Within r2SCAN, CdHgZn6Te8 (Cm) (-3% uniaxial strain along [010]) is found to have a longest Cd–neighbour distance in the first coordination sphere of 2.815 angstrom and a mean transverse normal strain of 0.834 %.